Calculated properties

NbO4Sc in Cmc21, biaxially strained by +0.8% in the (001) plane by AM05 → atomic volume 13 A^3/atom
CaGa2O6Ti in R3 by MACE-MPA-0 (machine-learned potential) (remark: without LO-TO splitting) → highest optical phonon frequency at Γ 653 cm⁻¹
AgIn2AsSe2 in I-4m2 by PET-OMat-S (machine-learned potential) → lowest q = 0 optical phonon frequency ν_opt (minus sign if imaginary) 34.36 cm⁻¹, Tr(κ_L)/3 at 300 K 2.136 W/(m K), phonon thermal conductivity κ_ph in the plane normal to c at 300 K 2.485 W/(m K), lattice thermal conductivity κ_L along c at 300 K 1.438 W/(m K), κ_l,avg (300 K, no isotope scattering) 2.143 W/(m K)
Ag2In in Cmcm, biaxially strained by +0.75% in the (001) plane by HISS → mean density of states in a window of roughly ±0.2 eV centred on E_F 0.234 states/eV per atom, strain energy 0.841 meV/atom, direction-averaged in-plane stress σ_ip (positive for tension) 0.965 GPa
ordered ZnSe0.5Te0.5 in Pmmn by PET-OMAD-S (machine-learned potential) → formation energy -0.3 eV/atom
AsGa4NP2 in R3m by GFN1-xTB (tight binding) → atomic volume 21 A^3/atom
Ca2In2Se5 in P-3m1 by PET-MAD-S 1.6+D3(BJ) (machine-learned potential) → compression modulus 35 GPa
HfZrS2Te2 in P-3m1 by HSE06 (remark: doubtful: it includes the strain energy of another functional's geometry) → formation energy -1.3 eV/atom
AsBePPb in I212121 by MGGAC → calculated minimum vertical band gap 0.677 eV
AlGa2InO6 in R-3, at 2.5 GPa by r2SCAN → volume change -1.307 %
Br2CsF2Rb in I4mm, at 4 GPa by B3LYP+SOC → atomic volume 26 A^3/atom
K2InBr5 in C2 by r2SCAN+D3(BJ) → reciprocal of the direction-averaged inverse hole effective mass 3.150 m_e